Calculated properties

crystal	symmetry	system	theory	V/N [Å^3/atom]
Sr3Ta2O8	R-3m, #166	-	SevenNet-0 (machine-learned potential)	16.3
La6Co2Pt	P-31m, #162	-	DFT-LDA	29.3
CuAg3Hg2Si2S8	P1	at 0.5 GPa	GGA-PBEsol	20.7
Ti2Mo2Ru	I4/mmm	-2.4% uniaxial strain along [100]	MACE-MPA-0 (machine-learned potential)	15.3